Computed values

According to r2SCAN+rVV10//rev-vdW-DF2, the reaction Ru(C6H6)(tmm)* → Ru(C6H6)* + tmm* on Ru(0001) precovered with 7.5 CO per nm² (1.59 nm² cell, tmm: trimethylenemethane) (remark: the same calculation in rev-vdW-DF2 missed its lab check on clean surfaces' barriers; the path may rise further; only an estimate, as no saddle converged) has an activation energy from the adsorbed reactant of 4.13 eV and an ETS − E(gas-phase reactant) of 1.96 eV. According to rev-vdW-DF2, CHC(ads) → C2(ads) + H(ads) on the Rh(100) surface (remark: this method missed its lab check) has an activation energy from the adsorbed reactant of 1.50 eV. At the RPBE//rev-vdW-DF2 level, the surface reaction CH₃OH(ads) → CH₂OH(ads) + H(ads) on Cp-covered Ir(111) (1.9 Cp nm⁻²) (1.61 nm² cell) (remark: the layer has a lower arrangement that the search missed) shows an activation energy from the adsorbed reactant of 1.01 eV and an activation energy of the reverse reaction from the separately adsorbed products of 0.77 eV.